First-principles data

According to rev-vdW-DF2, Ru(cymene)(chd) adsorbed on Ru(0001) precovered with 5.7 NH per nm² (1.59 nm² cell, chd: 1,3-cyclohexadiene, cymene: p-cymene) has a maximum Ru-C bond length within the adsorbate of 2.30 Å and a longest carbon-carbon bond length in the adsorbate of 1.54 Å.